| compound | symmetry | theory | result |
|---|---|---|---|
| IrRh5V6 | #12 | DFT (r2SCAN) | shear modulus 110 GPa; Young's modulus E 285 GPa; Poisson coefficient 0.30; D_calc 10.3 g/cm^3; bulk modulus of elasticity 238 GPa; A^U 0.52 |
| Li2B24C | P-4n2 | DFT (r2SCAN) | calculated electronic band gap 0.00 eV |
| Ce4N2Se3 | C2/c | DFT (r2SCAN) | nearest-neighbour Ce–N distance 2.32 angstrom; nearest-neighbour Ce–Se distance 3.02 angstrom |
| LiCaNiF6 | P-31c | r²SCAN+U | mean Bader basin volume V_Bader of Li 2.9 Å3; mean Bader basin volume V_Bader of Ca 12.0 Å3; mean Bader basin volume V_Bader of Ni 7.0 Å3; mean Bader basin volume V_Bader of F 14.5 Å3 |